Computed values

MoGe2 (Pnma, orthorhombic) (element: Ge) was studied in PBEsol, harmonic, where its Ge RMS thermal displacement per Cartesian direction at 298 K from PBEsol equals 0.063 Å.

Within PBEsol, harmonic, ZrGe (Cmcm, orthorhombic) (element: Ge) is found to have a Ge RMS thermal displacement per Cartesian direction at 298 K from PBEsol of 0.068 Å.